Simulation summary

Calculations on Li-Ga co-doped wurtzite ZnO with 16.7% Li and 16.7% Ga on the cation sites (fully relaxed, single Zn32Li8Ga8O48 SQS) with r²SCAN+rVV10 (remark: not checked against measurements) yield an open-circuit LA velocity along c, v_L^D of 6.18 km/s.
Calculations on Be-Si co-doped wurtzite GaN with 4.17% Be and 4.17% Si on the cation sites (fully relaxed, single Ga44Be2Si2N48 SQS) with DFT-HSE06 (remark: not checked against measurements) yield an open-circuit LA velocity along c, v_L^D of 8.32 km/s.